DFT results

BaSrTiSnO$_6$ (P4/nmm)
functional: rigid-ion Morse (force field)
isotropic shear modulus μ (Hill approximation): 89.51 GPa
VRH-averaged elastic modulus E: 226.3 GPa
highest phonon frequency at q = 0 for the cell used in the calculation: 839.8 cm⁻¹
polycrystalline Poisson's ratio ν (Hill average): 0.264
longitudinal wave velocity of the polycrystalline aggregate: 6.713 km s⁻¹
speed of sound (shear waves, polycrystal): 3.801 km s⁻¹

WMoN$_2$ (P$\bar{3}$m1)
functional: DFT (PBE)
remark: without LO-TO splitting
top zone-centre optical mode: 602 cm⁻¹

Ag$_4$MnVO$_6$ (C2/c)
functional: r2SCAN meta-GGA
net magnetization: 0.33 μ_B/atom

half-Heusler NbFeSb
functional: SevenNet-l3i5 (machine-learned potential)
E$_{form}$: -0.34 eV/atom